| formula | symmetry | theory | result |
|---|---|---|---|
| Au₇Cu₅Mg | Imm2 | r²SCAN | worst-axis resistivity scaling figure of merit ρ_0 × λ 13.2 ×10⁻¹⁶ Ω m² |
| AlHf₂Pt₉ | P4/mmm | r²SCAN | worst-axis resistivity scaling figure of merit ρ_0 × λ 34.6 ×10⁻¹⁶ Ω m² |
| Mg₂MoNi₉ | R3m | r²SCAN | worst-axis resistivity scaling figure of merit ρ_0 × λ 27.7 ×10⁻¹⁶ Ω m²; transport spin polarization P_t -12 % |
| Bi₄La₅Te | Immm | r²SCAN+rVV10 | worst-axis resistivity scaling figure of merit ρ_0 × λ 47.3 ×10⁻¹⁶ Ω m² |
| Pd₃PtSr₂Zn₄ | P4̄m2 | r²SCAN | worst-axis resistivity scaling figure of merit ρ_0 × λ 60.6 ×10⁻¹⁶ Ω m² |
| CuPSn | P6̄m2 | r²SCAN | worst-axis resistivity scaling figure of merit ρ_0 × λ 27.0 ×10⁻¹⁶ Ω m² |
| Au₃Cs₃Ga | C2/m | r²SCAN | worst-axis resistivity scaling figure of merit ρ_0 × λ 127 ×10⁻¹⁶ Ω m² |
| InPd₆Sb | P4/mmm | r²SCAN | worst-axis resistivity scaling figure of merit ρ_0 × λ 45.4 ×10⁻¹⁶ Ω m² |
| In₅Ni₂Zr | I4/mmm | r²SCAN | worst-axis resistivity scaling figure of merit ρ_0 × λ 28.4 ×10⁻¹⁶ Ω m² |
| AlLa₂Ni | R3m | r²SCAN | worst-axis resistivity scaling figure of merit ρ_0 × λ 15.8 ×10⁻¹⁶ Ω m² |
| Sc2Zn | Cmcm | r²SCAN | worst-axis resistivity scaling figure of merit ρ_0 × λ 20.3 ×10⁻¹⁶ Ω m² |
| Ir₆RuW | P4/mmm | r²SCAN | worst-axis resistivity scaling figure of merit ρ_0 × λ 6.90 ×10⁻¹⁶ Ω m² |
| Ba₂PdZn₇ | P4̄m2 | r²SCAN | worst-axis resistivity scaling figure of merit ρ_0 × λ 23.3 ×10⁻¹⁶ Ω m² |
| Ni₂₀P₁₃Zr₆ | P6̄ | r²SCAN | worst-axis resistivity scaling figure of merit ρ_0 × λ 60.1 ×10⁻¹⁶ Ω m² |
| Ga₂LaMgPd | Imm2 | r²SCAN | worst-axis resistivity scaling figure of merit ρ_0 × λ 17.0 ×10⁻¹⁶ Ω m² |
| La2MnAl3 | P63/mmc | r²SCAN | worst-axis resistivity scaling figure of merit ρ_0 × λ 36.6 ×10⁻¹⁶ Ω m² |
| Hf₂MnSi₂ | P4/mbm | r²SCAN | worst-axis resistivity scaling figure of merit ρ_0 × λ 27.6 ×10⁻¹⁶ Ω m²; transport spin polarization P_t -14 % |
| Al₃CoNb₂ | P6₃/mmc | r²SCAN | worst-axis resistivity scaling figure of merit ρ_0 × λ 22.1 ×10⁻¹⁶ Ω m² |
| Ti4Ir3 | P-1 | r²SCAN | worst-axis resistivity scaling figure of merit ρ_0 × λ 24.6 ×10⁻¹⁶ Ω m² |
| HfTi2PdN | P4/mmm | r²SCAN | worst-axis resistivity scaling figure of merit ρ_0 × λ 19.6 ×10⁻¹⁶ Ω m² |
| CaPd2PtB | P4mm | r²SCAN | worst-axis resistivity scaling figure of merit ρ_0 × λ 22.8 ×10⁻¹⁶ Ω m² |
| PdRh₉Ti₂ | P4/mmm | r²SCAN | worst-axis resistivity scaling figure of merit ρ_0 × λ 16.7 ×10⁻¹⁶ Ω m² |
| Al₂CuNi₅ | I4/mmm | r²SCAN | worst-axis resistivity scaling figure of merit ρ_0 × λ 13.9 ×10⁻¹⁶ Ω m²; transport spin polarization P_t -2 % |
| GdLa₂Mg₃PtRh₂ | Amm2 | r²SCAN | worst-axis resistivity scaling figure of merit ρ_0 × λ 30.4 ×10⁻¹⁶ Ω m²; transport spin polarization P_t -6 % |